Within r²SCAN, CrMn5RhIr5Pd [I4mm] is found to have a volume of 13.7 Å³/atom.

PbMg2O4 [Fd-3m] was studied in r²SCAN, where its bulk modulus equals 142 GPa.

Ti5Nb4Pt6B18 [P-6m2] was studied in r²SCAN, where its bulk modulus equals 253 GPa.

Within r²SCAN, Rb₂CuCl₃ [No. 62] is found to have a volume of 28.6 Å³/atom.

Ca4Ni3Rh3Ga2 [R-3m] was studied in a learned potential, on a structure that the potential relaxed and DFT didn't, where its volume by a learned potential, on a structure that it relaxed and DFT didn't equals 17.17 Å³ per atom, its formation energy by a learned potential, on a structure that it relaxed and DFT didn't equals -0.417 eV per atom and its energy above rivals by a learned potential, on a structure that it relaxed and DFT didn't equals 44 meV per atom.

Mg₆Zn₁₄UTe₃O₃₂ [No. 5] was studied in HSE06, where its formation energy equals -1.84 eV/atom.

When LiGaTe2 (I-42d) is measured, the band gap is 2.31 eV (chalcopyrite) and the band gap is 2.41 eV (chalcopyrite, single crystal, 298 K). chalcopyrite LiGaTe₂ was studied in HSE06, where its theoretical least direct gap equals 2.64 eV and its theoretical band gap with spin-orbit coupling equals 2.24 eV.

The (112̄0) facet of Mg₃CdTe₃S [No. 160] (against: water) was studied in r2SCAN+rVV10, where its semilocal ionisation energy equals 5.98 eV and its semilocal electron affinity equals 3.74 eV.

Within r²SCAN, NaSnN [No. 129] is found to have a density of 4.38 g/cm³, a cohesive energy of 2.75 eV/atom and a states at Fermi level of 0.211 per eV per atom.

Within r²SCAN, the (1 0 0) facet of WPt₃ [No. 8] is found to have a surface energy of 2.49 J/m2.

Within r2SCAN+rVV10, the (112̄0) facet of GaAlSb₂ [No. 160] is found to have an ionization potential of 4.89 eV.

Within r²SCAN, the (0001) facet of Rb₂Sn₂O₃ [No. 166] (remark: may be polar) is found to have a surface energy of 0.46 J/m2.

Within r²SCAN, L21 Au₂MnAl is found to have a bulk modulus of 134 GPa.

Within r²SCAN, the (0 1 0) facet of orthorhombic ZnSiN₂ [No. 33] is found to have a surface energy of 2.24 J/m2.

Rb2CuP [Cmcm] was studied in r2SCAN+rVV10, where its magnetic moment equals 0.00 μB/atom.

The (1 1 0) facet of CuZn₂AlS₄ [No. 31] was studied in the study of adsorption in HSE06 (starting from r2SCAN's structures), where its adsorption energy of CO by HSE06 equals -0.47 eV.